Calculated properties

crystal, case, theory, remark, transition-state Bader charge of the reacting O atom [e], transition-state Bader charge of the reacting H atom [e], transition-state Bader charge of the reacting Ru atom [e], transition-state Bader charge of the reacting C atom [e]
amorphous SiO₂ with 4.1 OH/nm², "reaction O-H* + Ru(chd)(CO)3 → O-Ru(CO)3(chd·H)* (Ru(chd)(CO)3 = tricarbonyl(1,3-cyclohexadiene)ruthenium) at a full inhibitor layer of (dimethylamino)trimethylsilane (bound by SiMe3(NMe2) + H* → SiC3H9* + C2H7N; 2.8 per nm²), less one molecule per cell,, 1.45 nm² cell", r2SCAN+rVV10, one patch of a glass that a learned potential made; the slab has a lower form, -1.51, 0.29, 0.97, -0.19